compound; space group; case; theory; remark; formation energy [eV]
Mo2CrPtN; P4/mmm; neutral chromium antisite on the molybdenum site (CrMo), 30-atom supercell, referenced to the pure elements; r²SCAN; doubtful; -0.32
Mo3VS5Se3; Pm; neutral vacancy on the selenium sublattice (v(Se)) (site 1 of 3), 24-atom supercell, referenced to the pure elements; r²SCAN; doubtful: it includes the strain energy of another functional's geometry; 2.68
Pt2Pd9Ag; P4/mmm; neutral oxygen at an interstitial site (O(i)), 24-atom supercell, referenced to the pure elements; SevenNet-l3i5 (machine-learned potential); -; 0.08
tetragonal yttrium oxychloride; -; neutral vacancy on the chlorine sublattice (VCl), 24-atom supercell, referenced to the pure elements; PET-OMat-S (machine-learned potential); -; 3.92
Y5Ir2Sb; Fmmm; neutral Ir-on-Sb antisite, 32-atom cell, from the pure elements; PET-MAD-S 1.6 (machine-learned potential); -; 1.39
TaMo3Ge4Si4; Pm; neutral vacancy on the silicon sublattice (VSi) (next to 2 Ge, 2 Mo, 2 Si and 2 Ta), 24-atom supercell, referenced to the pure elements; HSE; doubtful: it includes the strain energy of another functional's geometry; 3.23
SnPt2S2Se4; C2/m; neutral tin antisite on the platinum site (SnPt), 27-atom supercell, referenced to the pure elements; rVV10; -; 0.18
B5N3P2; Imm2; neutral vacancy on the boron sublattice (VB) (next to 3 N), 70-atom supercell, referenced to the pure elements; MACE-MPA-0+D3(BJ) (machine-learned potential); -; 1.69
Sr2Zn6Sn3; P31m; neutral Sn vacancy, 33-atom cell, from the pure elements; r²SCAN; doubtful: it includes the strain energy of another functional's geometry; 1.05
Pb4SSeTe2; Pm; neutral vacancy on the lead sublattice (VPb) (next to 1 S), 32-atom supercell, referenced to the pure elements; LDA; doubtful: it includes the strain energy of another functional's geometry; 1.83
FePt3Ni2; Cmmm; neutral nickel antisite on the iron site (NiFe), 36-atom supercell, referenced to the pure elements; HSE; doubtful: it includes the strain energy of another functional's geometry; -0.67
MoPt6Pd; P4/mmm; neutral vacancy on the molybdenum sublattice (VMo), 32-atom supercell, referenced to the pure elements; SevenNet-0 (machine-learned potential); -; 2.27
MgCd2Hg2S5; Imm2; neutral S interstitial, 30-atom cell, from the pure elements; r2SCAN+D4; doubtful: it includes the strain energy of another functional's geometry; 1.18
La8As3PS4; R-3m; neutral arsenic antisite on the sulfur site (AsS) (site 2 of 2), 32-atom supercell, referenced to the pure elements; GGA-PBEsol; -; 1.45
Y3IrPtAgIn3; P3; neutral In interstitial, 27-atom cell, from the pure elements; BEEF-vdW; doubtful: it includes the strain energy of another functional's geometry; 2.68
Ga3Al2P2Sb3; R3m; neutral Sb-on-Ga antisite (next to 1 P and 3 Sb), 30-atom cell, from the pure elements; r2SCAN+SOC; doubtful: it includes the strain energy of another functional's geometry; 2.47
TaCuAl2; P4/mmm; neutral copper antisite on the aluminum site (CuAl), 32-atom supercell, referenced to the pure elements; r²SCAN; -; 0.61
GdPt2Ge2; P4/nmm; neutral Pt-on-Ge antisite (5-fold site), 30-atom cell, from the pure elements; r²SCAN; doubtful: it includes the strain energy of another functional's geometry; 1.24
Mg2NiCu3; R-3m; neutral Mg vacancy, 24-atom cell, from the pure elements; SevenNet-l3i5 (machine-learned potential); -; 1.67
Ta4Nb2C3; P3m1; neutral vacancy on the niobium sublattice (VNb) (site 2 of 2), 36-atom supercell, referenced to the pure elements; SCAN+rVV10; doubtful: it includes the strain energy of another functional's geometry; 5.21
TaNi3; P63/mmc; neutral Ni vacancy, 24-atom cell, Ni-rich; r²SCAN; -; 1.96
Ag3Cu2Al3; P3m1; neutral Cu-on-Al antisite (next to 3 Ag and 9 Al), 32-atom cell, from the pure elements; PET-OMat-S (machine-learned potential); -; -0.17
NaPd3Si2; Imm2; neutral vacancy on the sodium sublattice (VNa) (site 1 of 2), 36-atom supercell, referenced to the pure elements; SevenNet-l3i5 (machine-learned potential); -; 1.52
Ti3Nb2Al2C3; R-3m; neutral nitrogen at an interstitial site (N(i)), 40-atom supercell, referenced to the pure elements; r²SCAN; -; -0.41